DFT results

When tetragonal Y2Pd2Pb (space group P4/mbm) is calculated with r2SCAN, the computed band gap is 0.00 eV.
We ran SevenNet-l3i5 (machine-learned potential) on rhombohedral RuIr(11-20) (space group R-3m) (5.4 Å thick film) and found that its surface energy is 3.16 J/m².
When tetragonal ordered Ge0.5Si0.5O2(100) (space group P-421m) (6.5 Å thick film) is calculated with PET-OMAD-S (machine-learned potential), the surface energy is 1.13 J/m².
When Cl substituting for O (next to 2 Ti) in BaTiO3 (space group Amm2) (16.7% Cl) is calculated with PBEsol, the lattice constant a is 4.330 Å, the lattice constant b is 5.683 Å, the lattice constant c is 5.683 Å, the mean distance from the doped site to its 2 nearest neighbours is 2.403 Å and the change in volume per atom is 10.28 %.